Computed values

BeZnGe2As4 (I-4), Al on Ge's site, site 2b at 0 0 0.5, in the growth that favours it most / r2SCAN with HSE06 band edges / formation energy with the Fermi level at midgap -0.21 eV
monoclinic ordered ZrSe₀.₅S₁.₅ (C2/m), native Se interstitial (Seᵢ) / r2SCAN+rVV10 with HSE06 band edges (remark: further charges may be stable) / (0/2-) level relative to the valence band maximum 1.14 eV / (0/2-) level's depth below the conduction band minimum 0.20 eV
triclinic MgO₇S₂ (P-1), O vacancy (V(O)), 2i site at (0.22, 0.52, 0.86), under the growth conditions most favorable for the defect / r2SCAN with HSE06 band edges (remark: From another starting structure this defect rearranged the whole cell, so a lower form exists, its energies are upper limits, and its levels may be wrong) / E_f(q = +2, EF = E_VBM) -1.19 eV / E_f(q = +1, EF = E_VBM) -0.44 eV / E_f(q = 0, EF = E_VBM) 1.03 eV / E_f(q = -1, EF = E_VBM) 6.06 eV / E_f(q = -2, EF = E_VBM) 11.96 eV
Co₂MnGa₀.₅Sb₀.₅ (Fm-3m), random mixed crystal / DFT-r2SCAN / E_mix -9.4 meV per atom / interaction parameter Ω -0.151 eV per shared site / net magnetic spin moment μ_spin 1.28 μB per atom / volumetric mass density 9.03 g/cm^3 / relative excess volume V^E/V_Vegard -0.1 %
orthorhombic Y₂ZnS₄ (yttrium zinc sulfide) (Pnma), S vacancy (V(S)), crystallographic site 8d, x/a = 0.17, y/b = 0.52, z/c = 0.25 / r2SCAN with HSE06 band edges (remark: further charges may be stable) / emission linewidth at room temperature for hole capture by the 0 charge state 0.57 eV
orthorhombic CdSb₂ (cadmium antimonide) (Pna2₁), (110) facet, Cd-terminated, with CdSb₂ beneath, from the bulk band edges / r2SCAN+rVV10 / electron affinity 3.52 eV
Y3CuO6 (P-1) / DFT-r2SCAN / closest Cu–O contact distance 1.83 Å / closest Y–O contact distance 2.20 Å
wurtz-kesterite Ag₂S₄SiZn, S vacancy (V(S)), 2a position (0.82, 0.34, 0.72), optimal growth conditions for forming this defect / r2SCAN with HSE06 band edges (remark: further charges may be stable) / E_f(q = +2, EF = E_VBM) 0.11 eV / E_f(q = +1, EF = E_VBM) 1.40 eV / E_f(q = 0, EF = E_VBM) 1.94 eV
rhombohedral CrMoF₆ (chromium molybdenum fluoride) (R-3), (11-20) facet, F-terminated, with F and F beneath / r2SCAN+U / E_surf 1.20 J m-2
c-BN, pair made of substitutional O on the N site and the N vacancy (O(N)–V(N)) / DFT-HSE06 (remark: O_N–v_N can rearrange into a lower defect) / metastable (2+/+) level relative to the valence band maximum 3.17 eV / metastable (2+/+) level's depth below the conduction band minimum 2.62 eV / metastable (+/0) level relative to the valence band maximum 2.90 eV / metastable (+/0) level's depth below the conduction band minimum 2.89 eV
monoclinic Cd₂K₃O₆Sb (C2/m), substitutional In on the Cd site (In(Cd)) / DFT-HSE06 (remark: further charges may be stable) / (+/0) level relative to the valence band maximum 3.28 eV / (+/0) level's depth below the conduction band minimum 0.05 eV
triclinic C₉H₂₁P (P-1), hole self-trapping / r2SCAN+rVV10 / trapping energy E_trap 0.42 eV / energy level above the valence band maximum 1.07 eV / lattice distortion energy 0.65 eV
orthorhombic LiZn(CO₃)(OH) (Pmn2₁), (100) facet, LiZn(CO3)(OH)-terminated, with LiZn(CO3)(OH) beneath, from the bulk band edges / DFT-r2SCAN / ionization potential 6.81 eV
Chevrel-phase CuMo₃S₄ (010) (P-1), Cu-terminated, with S beneath / DFT-r2SCAN / work function φ 5.14 eV
orthorhombic HfSnO₄ (hafnium tin oxide) (Cmmm), substitutional N on the O site (N(O)), 4i site at (0, 0.31, 0), under the growth conditions most favorable for the defect / r2SCAN with HSE06 band edges (remark: further charges may be stable) / formation energy with the Fermi level at midgap 2.84 eV
BaBi3 (Pm-3m), (110) surface, ending in BaBi over 2 Bi and, on the other side, ending in 2 Bi over BaBi / r2SCAN+rVV10 / average surface energy 0.57 J m-2 / isotropic part of the mean tensile surface stress 0.2 N/m